At the r2SCAN meta-GGA level, Tb4Si2O7S3 (No. 141) shows an in-plane (ab) electron effective mass of 2.2 m₀ and an electron effective mass along the c axis of 1.0 m₀.
At the r2SCAN meta-GGA level, Mg8PtBi2 (C2/m) shows an E_form of -0.28 eV atom⁻¹.
At the r2SCAN meta-GGA level, HfZrAsP (No. 186) shows a cell volume per atom of 19.1 Å³ per atom.
At the HSE06 hybrid DFT level, BaAgSeBr (No. 166) shows a calculated band gap of 2.49 eV.
According to r²SCAN+rVV10, BaAu2GeSe2S2 (No. 5) has a magnitude of e²qQ/h at the Ge site of 5.60 MHz, a highest-frequency Ge NQR line of 0.910 MHz, an EFG V_zz (Se) of -29.2 ×10²¹ V/m², an asymmetry parameter of the electric field gradient at Se of 0.81, an EFG V_zz (S) of -12.3 ×10²¹ V/m² and an asymmetry parameter of the electric field gradient at S of 0.93.
According to r2SCAN meta-GGA, LaS2 (Pnma) has a stiffness matrix element C44 of 33.9 GPa, a stiffness matrix element C55 of 48.2 GPa and a stiffness matrix element C66 of 35.1 GPa.
At the r2SCAN meta-GGA level, Cr4SbSe8 (No. 166) shows a cell volume per atom of 23.2 Å³ per atom.
According to r2SCAN meta-GGA, Y6SeS5 (C2/m) has a modulus of rigidity (G) of 46.2 GPa, an E of 119 GPa, a negative ratio of transverse to axial strain of 0.29, a density of 4.95 g/cm³, a B of 93.7 GPa and a universal anisotropy index (5G_V/G_R + K_V/K_R − 6) of 2.5.
According to r²SCAN+rVV10 shifted to the HSE06 gap, NaInPaCl6 (P-31c) has an optical absorption edge at 1 μm⁻¹ (direct transitions only) of 4.67 eV, a calculated absorption threshold measured from the band-gap energy of 1.30 eV, an optical absorption edge at 10 μm⁻¹ (direct transitions only) of 5.06 eV, an absorption coefficient at 589 nm from direct transitions of 0.00 per μm and an ideal solar cell efficiency for a 0.5 μm thick absorber with direct absorption only of 0.3 %.
According to r2SCAN meta-GGA, BaNiAl (No. 198) has a ħω_p of 2.77 eV, an rms electron group velocity at E_F of 3.28 ×10⁵ m/s and an interconnect figure of merit ρλ of 22.5 ×10⁻¹⁶ Ω m².
At the r2SCAN meta-GGA level, Mg2PdAl (No. 194) shows a ħω_p of 5.88 eV, an rms electron group velocity at E_F of 8.90 ×10⁵ m/s, an interconnect figure of merit ρλ of 13.6 ×10⁻¹⁶ Ω m², a plasma frequency along the direction where it is lowest of 3.60 eV, a largest principal value of ω_p of 6.74 eV and a ρλ along the most favorable axis of 10.9 ×10⁻¹⁶ Ω m².
According to r2SCAN meta-GGA, Mg3Ag3Ga2 (No. 189) has a cell volume per atom of 18.3 Å³ per atom.
At the r2SCAN meta-GGA level, Yb(NH2)2 (No. 141) shows an average Bader charge of Yb of 1.65 e, an average Bader charge of N of -1.41 e and an average Bader charge of H of 0.29 e.
At the r2SCAN meta-GGA level, SrNi2S4 (No. 11) shows a stiffness matrix element C44 of 25.2 GPa, a stiffness matrix element C55 of 31.0 GPa, a stiffness matrix element C66 of 33.4 GPa, a stiffness matrix element C15 of -11.3 GPa, a stiffness matrix element C25 of -13.1 GPa and a stiffness matrix element C35 of 4.8 GPa.
At the r2SCAN meta-GGA level, Nb2Ru3Ir3 (No. 47) shows an avg. Bader vol. (Nb) of 11.4 Å3, an avg. Bader vol. (Ru) of 14.6 Å3 and an avg. Bader vol. (Ir) of 16.9 Å3.
At the r²SCAN shifted to the HSE06 gap + SOC level, Bi3(TeO6)(BO3) (No. 173) shows a refractive index in the long-wavelength limit of 2.20, an ion-clamped dielectric constant of 4.83, a refractive index at 589 nm of 2.29, a birefringence in the long-wavelength limit of 0.020, a Δn(589 nm) of 0.030 and an Abbe number of 18.
According to r2SCAN meta-GGA, Ca8Mg2Al (Imm2) has a minimum Ca–Al interatomic distance of 3.21 Å and a minimum Ca–Mg interatomic distance of 3.31 Å.
At the r2SCAN meta-GGA level, Ba2Rh5Si4 (No. 69) shows an E_form of -0.85 eV atom⁻¹.
According to r²SCAN+rVV10 shifted to the HSE06 gap, C11H13BrN2O2S2 (No. 2) has a n(589 nm) at 49° from the a axis of 1.60, a refractive index at 589 nm for light polarized at 9° to b of 2.03 and a n (λ = 589 nm, E at 31° to c) of 2.61.
According to r²SCAN+rVV10 shifted to the HSE06 gap, HfGeS4 (No. 36) has a refractive index at 589 nm for light polarized along a of 3.02, a n (E ∥ b, λ = 589 nm) of 2.85 and a RI at 589 nm (along c) of 3.20.
At the r2SCAN meta-GGA level, Mg6PdGa3 (No. 11) shows an average Bader charge of Mg of 1.47 e, an average Bader charge of Pd of -2.75 e and an average Bader charge of Ga of -2.02 e.
At the r²SCAN+rVV10 level, Ca2Bi3 (No. 71) shows a R at λ = 450 nm of 55 %, a R at λ = 550 nm of 56 %, a R at λ = 633 nm of 53 % and a R at λ = 650 nm of 52 %.
At the r2SCAN meta-GGA level, NiIr2Ge3 (R-3c) shows a ħω_p of 5.35 eV, an rms electron group velocity at E_F of 6.86 ×10⁵ m/s, an interconnect figure of merit ρλ of 12.4 ×10⁻¹⁶ Ω m², a plasma frequency along the direction where it is lowest of 4.44 eV, a largest principal value of ω_p of 5.75 eV and a ρλ along the most favorable axis of 11.0 ×10⁻¹⁶ Ω m².
According to r2SCAN meta-GGA, calcite-type strontium carbonate has a VB1–VB2 splitting of 0.06 eV.